Simulation summary

RPBE on rescaled r2SCAN geometries predicts that the Ti-F complex (substitutional Ti and off-center substitutional F on two Ru sites) in Ru (P63/mmc, No. 194) (cell with 96 lattice sites, actual separation 1.98 Å, nominal site separation 2.65 Å, 2 bridging host atoms, F 2-fold coordinated to Ru) (remark: the same calculation in r2SCAN missed its lab check on indium's pairs in Cu and Ag; may include binding to the vacancy beside F; the interaction reaches far, so further shells and periodic images may matter) has a binding energy E_b (positive values indicate an attractive interaction) of 0.907 eV.
PBEsol on rescaled r2SCAN geometries gives the Ti_Mo–P_Mo defect pair in Mo (#229) (108-site supercell, pair separation 3.03 Å, lattice-site separation 3.15 Å, 4 common host neighbors) (remark: the same calculation in r2SCAN missed its lab check on indium's pairs in Cu and Ag) a binding energy E_b (positive values indicate an attractive interaction) of 0.019 eV.